Calculated properties

At the r2SCAN+rVV10 level, Rb$_{3}$CeTb$_{3}$Se$_{8}$ (R-3m) (remark: 4f levels left out) shows an energy above hull of 26 meV/atom and a density of 5.16 g/cm³.